r2SCAN+D3(BJ) predicts that AmNTe in P4/nmm (remark: doubtful) has a lowest Γ-point phonon frequency excluding acoustic modes (imaginary reported as negative) of 44.42 cm-1.

LDA predicts that RuAgCu2 in P2/m has a lowest Γ-point phonon frequency excluding acoustic modes (imaginary reported as negative) of 71.87 cm-1.

GGA-PBEsol predicts that TlNbF8 in Amm2 (on the lattice of ScNbF8) has a lowest Γ-point phonon frequency excluding acoustic modes (imaginary reported as negative) of 44.54 cm-1, an average electronic part of the relative permittivity of 3.248 and a static refractive index n(0) averaged over directions of 1.802.

EAM (force field) gives Zr2FeCo2 in Immm a lowest Γ-point phonon frequency excluding acoustic modes (imaginary reported as negative) of 89.95 cm-1.

PET-OMat-S (machine-learned potential) predicts that ScInGaCoO6 in R3 has a lowest Γ-point phonon frequency excluding acoustic modes (imaginary reported as negative) of 144.7 cm-1.

SevenNet-0 (machine-learned potential) gives AgHgF5 in Immm (remark: doubtful: it relaxed to a cell whose proportions differ from the given one's by over 8%) a lowest Γ-point phonon frequency excluding acoustic modes (imaginary reported as negative) of -116.7 cm-1.

rVV10 predicts that C6H9BrN2Se2 in C2/c has a lowest Γ-point phonon frequency excluding acoustic modes (imaginary reported as negative) of 20.88 cm-1.

PET-OMat-S (machine-learned potential) gives MoSi7C8 in P3m1 a lowest Γ-point phonon frequency excluding acoustic modes (imaginary reported as negative) of 68.10 cm-1.

GGA-PBEsol predicts that Fr2SnH6 in P-3m1 has a lowest Γ-point phonon frequency excluding acoustic modes (imaginary reported as negative) of 45.76 cm-1.

r2SCAN+D3(BJ) gives Ba2N in R-3m a lowest Γ-point phonon frequency excluding acoustic modes (imaginary reported as negative) of 61.76 cm-1.

WC predicts that CuAu-ordered CuGaS2 has a lowest Γ-point phonon frequency excluding acoustic modes (imaginary reported as negative) of 81.39 cm-1.

GFN1-xTB (tight binding) gives Ga4AlInN6 in Cmmm (-1.6% uniaxial strain along [001]) a lowest Γ-point phonon frequency excluding acoustic modes (imaginary reported as negative) of -33.63 cm-1.

GGA-PBEsol predicts that Zn2Al2SiGeO8F2 in C2 has a lowest Γ-point phonon frequency excluding acoustic modes (imaginary reported as negative) of -45.27 cm-1, an average electronic part of the relative permittivity of 3.389 and a static refractive index n(0) averaged over directions of 1.841.

PET-OMat-S (machine-learned potential) predicts that La3FeAl2O9 in Cmmm has a lowest Γ-point phonon frequency excluding acoustic modes (imaginary reported as negative) of 73.94 cm-1.

SevenNet-0 (machine-learned potential) predicts that NbIr8 in I4/mmm has a lowest Γ-point phonon frequency excluding acoustic modes (imaginary reported as negative) of 47.53 cm-1.

SevenNet-l3i5 (machine-learned potential) gives LiFe3C in Pm-3m a lowest Γ-point phonon frequency excluding acoustic modes (imaginary reported as negative) of -71.88 cm-1.

LDA predicts that ordered GaTe0.5S0.5 in P4/mmm (on the lattice of Al2TeS) has a lowest Γ-point phonon frequency excluding acoustic modes (imaginary reported as negative) of -132.4 cm-1.

PET-OMat-S (machine-learned potential) gives Sr2Mn2CP2 in C2/m a lowest Γ-point phonon frequency excluding acoustic modes (imaginary reported as negative) of 102.3 cm-1.

MACE-MPA-0 (machine-learned potential) gives YAlTa2O8 in P2 a lowest Γ-point phonon frequency excluding acoustic modes (imaginary reported as negative) of 68.89 cm-1.

PET-OMat-S (machine-learned potential) gives RuAg3Co2 in P3m1 a lowest Γ-point phonon frequency excluding acoustic modes (imaginary reported as negative) of 37.65 cm-1.

PET-OMat-S (machine-learned potential) predicts that Mg2Ru2Ga3 in C2/m has a lowest Γ-point phonon frequency excluding acoustic modes (imaginary reported as negative) of 66.68 cm-1.

SOGGA11 gives ZnIn2SnN4 in Pm a lowest Γ-point phonon frequency excluding acoustic modes (imaginary reported as negative) of 70.21 cm-1.

PET-OMat-S (machine-learned potential) gives NiSc2S4 in Fd-3m (remark: not the ground state) a lowest Γ-point phonon frequency excluding acoustic modes (imaginary reported as negative) of 84.75 cm-1.

GGA-PBEsol gives TiRuRhB in F-43m a lowest Γ-point phonon frequency excluding acoustic modes (imaginary reported as negative) of 138.9 cm-1.

HSE gives IrGe in P63mc a lowest Γ-point phonon frequency excluding acoustic modes (imaginary reported as negative) of -31.37 cm-1.

PET-OMat-S (machine-learned potential) gives SrPtBr6 in R-3 a lowest Γ-point phonon frequency excluding acoustic modes (imaginary reported as negative) of 46.35 cm-1.

GGA-PBEsol predicts that Ag2B in P63/mmc has a lowest Γ-point phonon frequency excluding acoustic modes (imaginary reported as negative) of 60.70 cm-1.

GGA-PBEsol predicts that Mn2CoPd in P4/mmm has a lowest Γ-point phonon frequency excluding acoustic modes (imaginary reported as negative) of 137.5 cm-1.

PET-MAD-S 1.6 (machine-learned potential) gives HgZn4S3Se2 in I-4m2 a lowest Γ-point phonon frequency excluding acoustic modes (imaginary reported as negative) of 15.84 cm-1.

GGA-PBEsol predicts that YAuO2 in P63/mmc (+3% uniaxial strain along [11-20]) has a lowest Γ-point phonon frequency excluding acoustic modes (imaginary reported as negative) of 19.56 cm-1, an average electronic part of the relative permittivity of 5.616 and a static refractive index n(0) averaged over directions of 2.370.

SevenNet-l3i5 (machine-learned potential) predicts that TaFeNi2 in P4/mmm has a lowest Γ-point phonon frequency excluding acoustic modes (imaginary reported as negative) of 129.6 cm-1.

PET-MAD-S 1.6 (machine-learned potential) predicts that Au6Cd in R-3 has a lowest Γ-point phonon frequency excluding acoustic modes (imaginary reported as negative) of 12.50 cm-1.